At the DFT (PBEsol) level, Sc2NiAl3 (P-3m1, trigonal) (remark: doubtful: the cell and its end members may not have kept one structure) shows a formation energy referenced to the Pm-3m phases of ScAl and NiAl of 149.2 meV per atom.